| Formula | Space group | System | Functional | Remark | Relaxation volume at charge -2, Fermi level at the top of the valence band [Å^3] | V_rel (q = -2, E_F = CBM) [Å^3] | Strain derivative of the defect formation energy, dE_f/dε, for biaxial tension in the (001) plane, q = -2, E_F at the VBM [meV/%] | Slope of defect formation energy vs. tensile strain, uniaxial stress along [100], charge -2, Fermi level at the valence band edge [meV/%] |
|---|---|---|---|---|---|---|---|---|
| HfO2 | Pca21 | Al on Hf's site next to Y on Hf's site, in its lowest form at each charge | r2SCAN | not checked against measurements | 5.1 | 1.5 | -52 | 8 |